DFT results

compound & symmetry & case & functional & formation energy [eV/atom] & expt. \\
\hline
Fr2LiIr(CN)6 & Fm-3m & - & r2SCAN+rVV10 & -0.32 & - \\
ScB3O6 & R3 & - & r2SCAN & -2.72 & - \\
TaTl3S4 & P-43m & - & r2SCAN+rVV10 & -0.62 & - \\
LaPt2B2C & I4/mmm & - & r2SCAN & -0.72 & - \\
2H-CdI2 & - & - & r2SCAN+rVV10 & -0.71 & formation enthalpy = -204 kJ/mol (CdI2 type) \\
NaBa3AgTe3 & Pm-3m & - & r2SCAN & -1.34 & - \\
K3OI & Pm-3m & - & PBE & -1.25 & - \\
Ga3Ni4Co2Ta3 & I4/mmm & non-spin-polarized & r2SCAN & -0.30 & - \\